First-principles data

When Pd<sub>5</sub>CoGe<sub>3</sub> (space group Amm2) is calculated with BLYP, the density of electronic states g(E) within roughly 0.2 eV on either side of the Fermi level is 0.476 states/eV per atom. When Hg<sub>2</sub>SSe (space group Amm2) (cell parameters taken from Pb<sub>2</sub>SSe) is calculated with rev-vdW-DF2 (remark: doubtful), the density of electronic states g(E) within roughly 0.2 eV on either side of the Fermi level is 0.283 states/eV per atom. We ran GGA-PBE on TaBiI (space group P3m1) and found that its density of electronic states g(E) within roughly 0.2 eV on either side of the Fermi level is 0.723 states/eV per atom and its mean Fermi speed is 3.996 10⁵ m/s. We ran GGA-PBEsol on MnMg<sub>2</sub>In (space group Fm-3m) and found that its density of electronic states g(E) within roughly 0.2 eV on either side of the Fermi level is 0.647 states/eV per atom, its mean Fermi speed is 5.378 10⁵ m/s, its spin polarization P close to the Fermi level is -46.26 % and its maximum site-projected spin moment is 3.735 μ_B. When Pb<sub>2</sub>ZnTe<sub>3</sub> (space group I4/mmm) (under an applied pressure of 1 GPa) is calculated with r²SCAN (remark: doubtful), the density of electronic states g(E) within roughly 0.2 eV on either side of the Fermi level is 0.062 states/eV per atom. We ran PW91 on Ge5Sn (space group R32) and found that its density of electronic states g(E) within roughly 0.2 eV on either side of the Fermi level is 0.508 states/eV per atom. We ran optB88-vdW on Co4HfZrSi4 (space group C2/m) (+2% biaxial strain in the (100) plane) and found that its density of electronic states g(E) within roughly 0.2 eV on either side of the Fermi level is 0.625 states/eV per atom. We ran GGA-PBE on Li<sub>4</sub>SnSiP<sub>4</sub> (space group Amm2) (under an applied pressure of 6 GPa) and found that its density of electronic states g(E) within roughly 0.2 eV on either side of the Fermi level is 0.190 states/eV per atom. We ran GGA-PBEsol on CrWN<sub>2</sub> (space group P-3m1) (+1% [0001] uniaxial strain) (remark: doubtful) and found that its density of electronic states g(E) within roughly 0.2 eV on either side of the Fermi level is 0.653 states/eV per atom, its mean Fermi speed is 4.629 10⁵ m/s, its E<sub>strain</sub> is 2.020 meV atom⁻¹ and its σ (uniaxial, tension positive) is 7.200 GPa. We ran rev-vdW-DF2 on CdO (space group P4/nmm) (cell parameters taken from SnO) and found that its density of electronic states g(E) within roughly 0.2 eV on either side of the Fermi level is 0.622 states/eV per atom. When B2 TiPd (space group Pm-3m) is calculated with GGA-PBE, the density of electronic states g(E) within roughly 0.2 eV on either side of the Fermi level is 1.489 states/eV per atom and the mean Fermi speed is 3.735 10⁵ m/s. We ran LDA on InGaNAs (space group R3m) (under an applied pressure of 8 GPa) and found that its density of electronic states g(E) within roughly 0.2 eV on either side of the Fermi level is 0.099 states/eV per atom. When TiCoNi<sub>2</sub>Al<sub>2</sub> (space group Amm2) (+1.6% [010] uniaxial strain) is calculated with GGA-PBEsol, the density of electronic states g(E) within roughly 0.2 eV on either side of the Fermi level is 0.685 states/eV per atom, the E<sub>strain</sub> is 1.950 meV atom⁻¹ and the σ (uniaxial, tension positive) is 3.147 GPa. When Ta<sub>3</sub>Al (space group Pm-3n) is calculated with GGA-PBEsol, the density of electronic states g(E) within roughly 0.2 eV on either side of the Fermi level is 1.414 states/eV per atom. We ran revPBE on PdNi<sub>3</sub> (space group C2/m) (+1.6% [001] uniaxial strain) and found that its density of electronic states g(E) within roughly 0.2 eV on either side of the Fermi level is 1.681 states/eV per atom, its spin polarization P close to the Fermi level is -80.38 % and its maximum site-projected spin moment is 0.747 μ_B. We ran GGA-PBE on Sb<sub>2</sub>AlP<sub>2</sub>As (space group P3m1) (cell parameters taken from In<sub>2</sub>AlP<sub>2</sub>As) and found that its density of electronic states g(E) within roughly 0.2 eV on either side of the Fermi level is 0.398 states/eV per atom. When TiWRu<sub>2</sub> (space group P4/mmm) ((001) in-plane biaxial strain of +1.5%) is calculated with GGA-PBE, the density of electronic states g(E) within roughly 0.2 eV on either side of the Fermi level is 0.748 states/eV per atom and the mean Fermi speed is 4.103 10⁵ m/s. When Hf<sub>3</sub>Ta<sub>2</sub> (space group P3m1) is calculated with RPBE, the density of electronic states g(E) within roughly 0.2 eV on either side of the Fermi level is 1.313 states/eV per atom. When Nb3WC4 (space group Pm-3m) is calculated with LAK (remark: doubtful), the density of electronic states g(E) within roughly 0.2 eV on either side of the Fermi level is 0.365 states/eV per atom. When Ge<sub>5</sub>SiC<sub>2</sub> (space group R3m) ((0001) in-plane biaxial strain of -2%) is calculated with GFN1-xTB (tight binding), the density of electronic states g(E) within roughly 0.2 eV on either side of the Fermi level is 0.098 states/eV per atom, the E<sub>strain</sub> is 7.985 meV atom⁻¹ and the mean biaxial stress (tension positive) is -3.412 GPa. When TiW4 (space group C2/m) is calculated with TPSS, the density of electronic states g(E) within roughly 0.2 eV on either side of the Fermi level is 0.615 states/eV per atom. When TiVO4 (space group I-4m2) is calculated with GGA-PBEsol, the density of electronic states g(E) within roughly 0.2 eV on either side of the Fermi level is 0.516 states/eV per atom, the spin polarization P close to the Fermi level is 88.88 % and the maximum site-projected spin moment is 0.896 μ_B. We ran GGA-PBEsol on D019 Ti<sub>3</sub>Sn (under an applied pressure of 6 GPa) and found that its density of electronic states g(E) within roughly 0.2 eV on either side of the Fermi level is 0.983 states/eV per atom and its melting point is 1973 K. Experiment gives Ti3Sn (P63/mmc) at ambient pressure a melting point of 1939 K. When B33 ZrAl is calculated with GGA-PBE, the density of electronic states g(E) within roughly 0.2 eV on either side of the Fermi level is 0.715 states/eV per atom and the mean Fermi speed is 3.930 10⁵ m/s. When B2 CoSi ((111) in-plane biaxial strain of +3.6%) is calculated with GGA-PBE, the density of electronic states g(E) within roughly 0.2 eV on either side of the Fermi level is 0.830 states/eV per atom, the mean Fermi speed is 2.420 10⁵ m/s, the spin polarization P close to the Fermi level is -58.77 %, the maximum site-projected spin moment is 0.620 μ_B, the E<sub>strain</sub> is 23.52 meV atom⁻¹ and the mean biaxial stress (tension positive) is 9.707 GPa. We ran BLYP on KPdS6I (space group P312) and found that its density of electronic states g(E) within roughly 0.2 eV on either side of the Fermi level is 0.623 states/eV per atom. We ran GGA-PBE on Cd<sub>2</sub>SeTe (space group R-3m) and found that its density of electronic states g(E) within roughly 0.2 eV on either side of the Fermi level is 0.310 states/eV per atom and its mean Fermi speed is 4.461 10⁵ m/s. When Pd<sub>3</sub>Cu (space group Cmmm) ((001) in-plane biaxial strain of -0.8%) is calculated with PW91, the density of electronic states g(E) within roughly 0.2 eV on either side of the Fermi level is 1.070 states/eV per atom and the mean Fermi speed is 3.395 10⁵ m/s. When Pt6GeSi2 (space group P-6) (-1% uniaxial strain along [0001]) is calculated with GGA-PBEsol, the density of electronic states g(E) within roughly 0.2 eV on either side of the Fermi level is 0.199 states/eV per atom, the E<sub>strain</sub> is 0.428 meV atom⁻¹ and the σ (uniaxial, tension positive) is -0.826 GPa. When BaCuP (space group P6<sub>3</sub>/mmc) (-0.5% [0001] uniaxial strain) is calculated with r²SCAN, the density of electronic states g(E) within roughly 0.2 eV on either side of the Fermi level is 0.154 states/eV per atom. We ran WC on fcc Pb and found that its density of electronic states g(E) within roughly 0.2 eV on either side of the Fermi level is 0.492 states/eV per atom, its mean Fermi speed is 14.35 10⁵ m/s and its elastic tensor component C<sub>12</sub> is 42.09 GPa. Experimentally, it has a C12 of 39 GPa (fcc). We ran LDA+SOC on CuPt-type Ga<sub>2</sub>AsSb and found that its density of electronic states g(E) within roughly 0.2 eV on either side of the Fermi level is 0.041 states/eV per atom.